Ga2Te2Se (Cc) (temp. 300 K) was studied in r²SCAN+rVV10, where its cubic forces at classical thermal displacements percent of harmonic equals 18, its four phonon percent of heat carrying phonons scattering equals 17 and its tunnelling percent of conductivity equals 3.

Within r2SCAN, In2O(PO4) (P-1) (at 600 K) is found to have a lattice thermal conductivity (a) of 2.1 W/(m K), a lattice thermal conductivity (b) of 2.4 W/(m K) and a lattice thermal conductivity (c) of 1.7 W/(m K).

Within HSE06 + SOC, holes in wurtzite-stannite Cu2CdGeS4 (Pmn21) is found to have a Seebeck coefficient at 900 K (doping 1e+18 per cm³) of 721 μV/K, a Seebeck coefficient at 900 K (doping 1e+19 per cm³) of 523 μV/K, a Seebeck coefficient at 900 K (doping 1e+20 per cm³) of 329 μV/K and a Seebeck coefficient at 900 K (doping 1e+21 per cm³) of 156 μV/K.

BiRuTe (P21/c) (temp. 300 K) was studied in r2SCAN, where its frequency below which heat is carried in 100 nm grains (50%) equals 61 cm-1 and its frequency below which heat is carried in 100 nm grains (90%) equals 125 cm-1.

Within r2SCAN, grossite CaAl4O7 is found to have a band edge's slope at 300 K (conduction edge at a fixed lattice) of -0.37 meV/K, a band edge's zero point shift (conduction edge at a fixed lattice) of -227 meV and a band edge's shift at 300 K (conduction edge at a fixed lattice) of -290 meV.

Within r2SCAN, Ba3MoO6 (C2/m) (remark: has imaginary modes) is found to have a most imaginary phonon frequency of -42 cm-1 and a highest phonon frequency of 760 cm-1.

Within r²SCAN+U, CoAl2O4 (Fd-3m) (temp. 300 K) is found to have a lattice thermal conductivity of 31 W/(m K), an isotopically pure lattice thermal conductivity of 31 W/(m K), a lattice thermal conductivity in 100 nm grains of 16 W/(m K), a lattice thermal diffusivity of 10 mm²/s, an isochoric heat capacity of 2.96 MJ/(m³ K) and a heat capacity weighted anharmonic linewidth percent of frequency of 0.77.

Within r2SCAN, CeNF (P4/nmm) (temp. 300 K) is found to have a frequency below which heat is carried in 100 nm grains (50%) of 140 cm-1 and a frequency below which heat is carried in 100 nm grains (90%) of 409 cm-1.

N-type conduction in Ge2TeSe (Pmc21) was studied in HSE06 + SOC, where its highest power factor over relaxation time (300 K) equals 8.4 ×10¹⁰ W/(m K² s), its highest power factor over relaxation time (600 K) equals 29 ×10¹⁰ W/(m K² s) and its highest power factor over relaxation time (900 K) equals 63 ×10¹⁰ W/(m K² s).

Within r²SCAN + SOC, electrons in Aurivillius-phase SrBi2Ta2O9 (Cmc21) is found to have a highest power factor over relaxation time (300 K) of 6.5 ×10¹⁰ W/(m K² s), a highest power factor over relaxation time (600 K) of 16 ×10¹⁰ W/(m K² s) and a highest power factor over relaxation time (900 K) of 27 ×10¹⁰ W/(m K² s).

La3NiPt2In3 (P-62m) was studied in PBEsol + SOC, where its plasma energy equals 3.0 eV, its root mean square Fermi speed equals 0.29 ×10⁶ m/s, its coupling weighted logarithmic mean phonon energy equals 11 meV, its coupling weighted root mean square phonon energy equals 12 meV, its lambda times mean square phonon energy equals 90 meV² and its phonon energy below which half of lambda lies equals 11 meV.

Within r²SCAN + SOC, TaCoGe (Pnma) (remark: The undoped crystal's own electrons and holes change the coefficient by 10 μV/K or more up to 10²¹ per cm³ at 300 K, up to 10²¹ at 600 K and up to 10²¹ at 900 K, and the second set's often at heavier doping and lower temperature too. Those values, of which some even have their sign reversed, hang on the overlap, and on giving electrons and holes the same relaxation time. HSE06 gives these bands no gap) is found to have a undoped conductivity over relaxation time (a, 300 K) of 19 ×10¹⁸ per Ω m s, a undoped conductivity over relaxation time (a, 600 K) of 22 ×10¹⁸ per Ω m s, a undoped conductivity over relaxation time (a, 900 K) of 26 ×10¹⁸ per Ω m s, a undoped conductivity over relaxation time (b, 300 K) of 45 ×10¹⁸ per Ω m s, a undoped conductivity over relaxation time (b, 600 K) of 53 ×10¹⁸ per Ω m s and a undoped conductivity over relaxation time (b, 900 K) of 60 ×10¹⁸ per Ω m s.

SrGaAlSe4 (P4/nbm) was studied in r²SCAN+rVV10, where its rms displacement along one axis at 298 K (Sr) equals 0.119 Å, its rms displacement along one axis at 298 K (Ga) equals 0.103 Å, its rms displacement along one axis at 298 K (Al) equals 0.101 Å and its rms displacement along one axis at 298 K (Se) equals 0.104 Å.

Holes in elpasolite Cs2LiYCl6 (Fm-3m) was studied in HSE06 + SOC, where its highest power factor over relaxation time (300 K) equals 26 ×10¹⁰ W/(m K² s), its highest power factor over relaxation time (600 K) equals 43 ×10¹⁰ W/(m K² s) and its highest power factor over relaxation time (900 K) equals 52 ×10¹⁰ W/(m K² s).

Holes in Ba2InTaO6 (Fm-3m) was studied in HSE06 + SOC, where its Seebeck coefficient at 900 K (doping 1e+18 per cm³) equals 874 μV/K, its Seebeck coefficient at 900 K (doping 1e+19 per cm³) equals 676 μV/K, its Seebeck coefficient at 900 K (doping 1e+20 per cm³) equals 478 μV/K and its Seebeck coefficient at 900 K (doping 1e+21 per cm³) equals 280 μV/K.

Electrons in Ta2O5 (C2/m) was studied in r²SCAN + SOC, where its Seebeck coefficient at 300 K (doping 1e+18 per cm³) equals -459 μV/K, its Seebeck coefficient at 300 K (doping 1e+19 per cm³) equals -266 μV/K, its Seebeck coefficient at 300 K (doping 1e+20 per cm³) equals -112 μV/K and its Seebeck coefficient at 300 K (doping 1e+21 per cm³) equals -51 μV/K.